wurtzite OZn, Cu at the Zn position paired with Ga at the Zn position, charge +1, spin 1/2, about C1 symmetry, nucleus: O with 1 Cu at 1.92 Å and 3 Zn at 1.96 to 2.00 Å, 1.92 Å from the atom with the most spin / PBEsol on HSE06 geometries / ¹⁷O hyperfine coupling (Axx + Ayy + Azz)/3: -8.45 MHz / anisotropic part b of the ¹⁷O hyperfine interaction (A∥ = a_iso + 2b): -13.5 MHz / CQ(¹⁷O): -1.42 MHz / spin density integrated over the atom's Voronoi cell: 0.081 electrons
hexagonal La2O3, Al at the La position paired with the O self-interstitial, charge +1, spin 1/2, about C1 symmetry, nucleus: O with 1 O at 1.34 Å and 5 La at 2.69 to 3.00 Å, 1.34 Å from the atom with the most spin / hybrid DFT (HSE06) / ¹⁷O hyperfine coupling (Axx + Ayy + Azz)/3: -28.1 MHz / anisotropic part b of the ¹⁷O hyperfine interaction (A∥ = a_iso + 2b): -53.6 MHz / CQ(¹⁷O): -15.2 MHz / EFG asymmetry parameter η: 0.71 / spin density integrated over the atom's Voronoi cell: 0.294 electrons / l = 0 projected spin population in the atom's PAW sphere: 0.005 electrons
cubic O3Y2, Al at the Y position paired with a H interstitial defect, charge +2, spin 1/2, on the Y site with 6 O at a mean 2.28 Å, about C1 symmetry, nucleus: O with 3 Y at 2.25 to 2.35 Å, with the most spin / hybrid DFT (HSE06) / ¹⁷O hyperfine coupling (Axx + Ayy + Azz)/3: -42.5 MHz / anisotropic part b of the ¹⁷O hyperfine interaction (A∥ = a_iso + 2b): -123 MHz / CQ(¹⁷O): -14.8 MHz / EFG asymmetry parameter η: 0.08 / spin density integrated over the atom's Voronoi cell: 0.841 electrons / l = 0 projected spin population in the atom's PAW sphere: 0.011 electrons
monoclinic HfO2, Ba at the Hf position paired with W at the Hf position, charge +1, spin 1/2, about C1 symmetry, nucleus: O with 1 O at 2.03 Å and 4 Hf at 2.15 to 2.79 Å, with the most spin / DD-PBE0 on HSE06 geometries (remark: a lower, rearranged state exists) / ¹⁷O hyperfine coupling (Axx + Ayy + Azz)/3: -76.6 MHz / anisotropic part b of the ¹⁷O hyperfine interaction (A∥ = a_iso + 2b): -89.2 MHz / CQ(¹⁷O): -7.47 MHz / spin density integrated over the atom's Voronoi cell: 0.540 electrons